Calculations on TaNb2SiC4 (P3m1) with hybrid DFT (HSE06) yield an E_f of 0.0 eV/atom.
Calculations on MgRhSb (F-43m) with PET-OMat-S (machine-learned potential) yield a polycrystalline longitudinal sound velocity of 4.463 km/s, a vt (polycrystal) of 2.199 km/s and a ΘD (elastic) of 269.2 K.
With DFT (LDA), we obtain for SnPtSe4 (P2/m) an E_f of -0.2 eV/atom.
With TM, we obtain for InGaSb2 (R3m) (remark: doubtful: the cell isn't fully relaxed) an electronic density of states near the Fermi level (within about 0.2 eV) of 0.028 states/eV per atom.
Calculations on TaV3O10 (P1) with PET-OMat-S+D3(BJ) (machine-learned potential) yield a Voigt–Reuss–Hill shear modulus of 67.92 GPa, a Young's modulus (Voigt–Reuss–Hill average) of 170.6 GPa, a maximum phonon frequency at Γ (simulation cell) of 924.6 cm-1, a formation energy referenced to the C2/c phases of Ta2O5 and V2O5 of 7.065 meV atom⁻¹, a ν_VRH of 0.256 and a polycrystalline longitudinal sound velocity of 6.203 km/s.
With vdW-DF-cx, we obtain for CaIr2SiSn (I4mm) an electronic density of states near the Fermi level (within about 0.2 eV) of 0.303 states/eV per atom.
Calculations on K2LiYI6 (Fm-3m) with LDA (VWN) yield a computed lowest direct bandgap of 2.866 eV.
Calculations on TiRe3S6Te2 (P3m1) with r2SCAN+D3(BJ) yield a ρ_calc of 7.446 g/cc, a mean distance to the closest neighbouring atom of 2.449 angstrom, a length of lattice vector a of 3.277 angstrom, a lattice parameter c of 25.27 angstrom and a mean distance d_avg of the 6 nearest atoms from the Re site of 2.505 angstrom.
With DFT-PBEsol, we obtain for La2Ni2O3N (Fmmm) an E_f of -1.9 eV/atom.
Calculations on BaTa2O6 (C2/m) with DFT (LDA) yield a me* of 1.01 m₀.
With OFR2, we obtain for CaGeO3 perovskite (Pnma) (-0.75% biaxial strain in the (100) plane) a computed E_gap of 2.5 eV.
Calculations on Cu3AgCl4 (I-42m) with hybrid DFT (HSE06) yield a computed lowest direct bandgap of 2.186 eV.
Calculations on Li2HgSiSe2Te2 (Fmm2) with DSH+SOC yield a computed lowest direct bandgap of 1.619 eV.
Calculations on CsSr2O6I (R3) with DFT (r2SCAN) yield a Voigt–Reuss–Hill shear modulus of 21.91 GPa, a Young's modulus (Voigt–Reuss–Hill average) of 58.94 GPa, an elastic stiffness coefficient c11 of 105.1 GPa, an elastic stiffness coefficient c12 of 50.56 GPa, an elastic stiffness coefficient c13 of 47.43 GPa and an elastic stiffness coefficient c33 of 77.97 GPa.
With DFT (r2SCAN), we obtain for K2InCl5 (C2) (remark: doubtful) a harmonic average of the effective mass of holes over crystal directions of 4.278 m₀.
Calculations on ZrTa2Ge2Si4 (C222) with DFT-PBEsol yield an intrinsic resistivity at 300 K of 16 μΩ-cm.
Calculations on RuAlCl6 (R-3m) (-2% uniaxial strain along [0001]) with DFT (LDA) (remark: not the ground state) yield a largest on-site spin moment of 0.703 Bohr magnetons.
Calculations on SrZnIn (C2/m) with BEEF-vdW yield an electronic density of states near the Fermi level (within about 0.4 eV) of 0.538 states/eV per atom.
With r2SCAN+rVV10, we obtain for PdTeSe (P21/c) (-0.8% uniaxial strain along [010]) a longest center-to-vertex distance in the Se coordination polyhedron of 3.000 angstrom and an average transverse strain of 0.579 %.
Calculations on Hf5S2Se6Te2 (P3m1) with rVV10 yield a bulk elastic modulus of 34 GPa.
Calculations on Ni3PdAg (C2/c) with DFT-PBEsol yield an electronic density of states near the Fermi level (within about 0.2 eV) of 1.504 states/eV per atom, a spin polarisation in the vicinity of the Fermi level of -75.22 % and a largest on-site spin moment of 0.693 Bohr magnetons.
Calculations on BaAgAl6 (P4/mmm) with AM05 yield a computed E_gap of 0.0 eV.
With PET-OMAD-S (machine-learned potential), we obtain for Hf4CN (Cmmm) (remark: without LO-TO splitting) a maximum zone-center phonon frequency (no LO-TO splitting) of 623 cm-1.
Calculations on SnZnSe2 (P63mc) with sX-LDA yield a me* of 0.37 m₀.